CuAu2Zn in P4mm / DFT-HSE06 / computed bandgap: 0.00 eV
tetragonal ordered BeSn₀.₅Si₀.₅As₂ in #82 / DFT-PBEsol / elastic constant C13: 49.32 GPa / elastic constant C33: 120.5 GPa / elastic constant C44: 59.65 GPa / isotropic Poisson ratio (VRH): 0.228 / longitudinal acoustic velocity (polycrystalline average): 5.404 km/s / transverse wave speed cT in a polycrystalline solid: 3.206 km/s
tetragonal Ba₂AgO₄ in #139 / r2SCAN+D4 / atomic volume: 16.0 Å³/atom
tetragonal YCu₅Te in #123 / PET-OMat-S (machine-learned potential) / frequency of the lowest Γ-point optical mode (negative values denote imaginary frequencies): -53.39 1/cm
Zr2SSe2Te in Cm, -0.5% uniaxial strain along [010] / r2SCAN+D3(BJ) / computed bandgap: 0.00 eV
tetragonal GdTeSe₂O in #129, on the lattice of LaTeSe2O / DFT-PBEsol / average distance from each atom to its closest neighbor: 2.543 Å / average nearest-neighbor distance at the 4-coordinate Gd site: 2.320 Å
cubic NiGaSn in #216 / DFT-PBEsol / density of electronic states g(E) within roughly 0.2 eV on either side of the Fermi level: 0.349 states/eV per atom / Fermi velocity averaged over the Fermi surface: 9.411 10⁵ m/s / Voigt–Reuss–Hill shear modulus: 43.05 GPa / aggregate Young's modulus Y (VRH): 113.6 GPa / elastic constant C11: 162.1 GPa / elastic constant C12: 75.81 GPa
tetragonal LuOI (lutetium oxide iodide) in #129, on the lattice of LaOI / DFT (LDA) / computed bandgap: 2.80 eV